Crystal & Symmetry & Case & Functional & Remark & Result \\
\hline
In₃PtK & P4/nmm & - & r2SCAN+rVV10 & - & volume 32.8 Å³ per atom \\
CoRu2Si3 & P212121 & - & r²SCAN & - & density 7.72 g/cm³; energy above competing phases 29 meV/atom; cohesive energy 5.79 eV/atom; states at Fermi level 0.30 per eV per atom \\
RhCu₁₅B₁₆Se₁₆S₁₆ & P1 & - & r2SCANh & - & magnetic moment 0.03 μB per atom \\
Ga₃Ge & Fm3̄m & - & r2SCAN+rVV10 & - & magnetic moment 0.00 μB per atom \\
Nd₄Si₄O₅N₆ & P2₁3 & - & HSE06 & 4f levels left out & computed least direct gap 4.86 eV \\
Si₉N₁₁ & P6/m & - & r²SCAN & - & shear modulus 100 GPa; Young's modulus 255 GPa \\
ScZr2SnN2 & P63/mmc & neutral N vacancy, N-rich & r²SCAN & - & formation energy 3.77 eV \\
La4N2F & P-3m1 & - & PBEsol & - & formation energy -1.62 eV per atom \\